CdTiGa2 [P4/mmm, No. 123] was studied in WC, where its elastic modulus C13 equals 68.31 GPa, its elastic modulus C33 equals 192.3 GPa, its elastic modulus C44 equals 49.66 GPa, its ν_VRH equals 0.277, its v_L (polycrystal) equals 4.888 km s⁻¹ and its S-wave velocity of the polycrystalline material equals 2.717 km s⁻¹.
LiScRhPt [F-43m, No. 216] was studied in DFT (PBEsol), where its electronic density of states near the Fermi level (within about 0.2 eV) equals 0.325 states/eV per atom, its mean carrier speed at the Fermi energy equals 7.746 10⁵ m/s, its Voigt–Reuss–Hill shear modulus equals 45.35 GPa, its E_VRH equals 122.3 GPa, its elastic modulus C11 equals 174.3 GPa and its elastic modulus C12 equals 115.5 GPa.
Within SevenNet-l3i5 (machine-learned potential), Ag3NpO4 [Fmmm, No. 69] is found to have a volume per atom of 15.3 Å3/atom.
Within DFT (PBEsol), Mg7S3Te4 [R3m, No. 160] is found to have a hole effective mass m_h* harmonically averaged over directions of 0.504 m₀.
Within DFT (PBEsol), YWO4 [Cmmm, No. 65] (-1.5% biaxial strain in the (010) plane) is found to have an electronic density of states near the Fermi level (within about 0.2 eV) of 0.486 states/eV per atom and a mean in-plane stress (negative in compression) of -8.056 GPa.
Nb2MoWPt2Al10 [Fmm2, No. 42] was studied in DFT (PBEsol), where its electronic density of states near the Fermi level (within about 0.4 eV) equals 0.448 states/eV per atom.
Co2NiPd2Al5 [P-1, No. 2] was studied in DFT (PBEsol), where its enthalpy of formation equals -0.68 eV/atom.
Mg3Y2CuAu [P1, No. 1] was studied in optB88-vdW (remark: doubtful: it includes the strain energy of another functional's geometry), where its enthalpy of formation equals -0.35 eV/atom.
BaRhPb3 [I4mm, No. 107] was studied in DFT-LDA, where its enthalpy of formation equals -0.43 eV/atom.
GeSiC [Ima2, No. 46] (at 6 GPa) was studied in GFN1-xTB (tight binding) (remark: doubtful: it relaxed to a cell whose proportions differ from the given one's by over 8%), where its electronic density of states near the Fermi level (within about 0.2 eV) equals 0.289 states/eV per atom.
In8Ge3 [C2/m, No. 12] was studied in DFT (r2SCAN) (remark: doubtful: the k-mesh, or the interpolation on it, may be too coarse), where its electronic density of states near the Fermi level (within about 0.4 eV) equals 0.417 states/eV per atom.
ZrSeTe [I212121, No. 24] was studied in hybrid DFT (HSE06), where its density equals 4.253 g/cm³, its mean distance to the closest neighbouring atom equals 2.603 angstrom, its a equals 6.329 angstrom, its b equals 6.471 angstrom, its unit-cell parameter c equals 11.36 angstrom and its avg. NN distance at the Zr site (4 neighbors) equals 2.640 angstrom.
Within DFT (PBEsol), ScPtCuSn [F-43m, No. 216] is found to have an elastic modulus C44 of 68.28 GPa and a ν_VRH of 0.408.
YNi3B2 [P6/mmm] was studied in vdW-DF2, where its enthalpy of formation equals -0.38 eV/atom.
TaNbS4 [R3m, No. 160] was studied in DFT-LDA, where its volume per atom equals 17.6 Å3/atom.
FeF2 [I4/mmm] was studied in DFT-LDA, where its calculated electronic band gap equals 0.00 eV.
Within DFT (r2SCAN), LaRu2In2B [P4/mmm, No. 123] is found to have an a of 4.310 angstrom, a unit-cell parameter c of 6.060 angstrom, a density of 8.578 g/cm³ and a mean distance to the closest neighbouring atom of 2.480 angstrom.
Within r²SCAN+D3(BJ), V2Pt3S4Se6 [P3m1, No. 156] (-1.5% biaxial strain in the (0001) plane) is found to have a volume per atom of 20.0 Å3/atom.
LiBi [R-3m, No. 166] was studied in SevenNet-l3i5 (machine-learned potential), where its enthalpy of formation equals -0.36 eV/atom.
Sb6TeO12 [R-3] was studied in DFT (r2SCAN), where its density equals 5.484 g/cm³, its mean distance to the closest neighbouring atom equals 1.968 angstrom, its a equals 10.99 angstrom, its unit-cell parameter c equals 9.112 angstrom and its avg. NN distance at the Sb site (7 neighbors) equals 2.650 angstrom.
Cs3Na3Bi2 [P3m1, No. 156] was studied in SCAN (remark: doubtful: it includes the strain energy of another functional's geometry), where its enthalpy of formation equals -0.42 eV/atom.
Within MS1, Sc2AlSe [R3m, No. 160] (on the lattice of Sc2InSe) is found to have an electronic density of states near the Fermi level (within about 0.2 eV) of 0.647 states/eV per atom and a mean carrier speed at the Fermi energy of 3.100 10⁵ m/s.
BaNiCu2 [R3m, No. 160] was studied in DFT (r2SCAN), where its volume per atom equals 20.5 Å3/atom.
HgMgSeTe [P3m1, No. 156] was studied in DFT-LDA (remark: doubtful: it includes the strain energy of another functional's geometry), where its enthalpy of formation equals -0.56 eV/atom.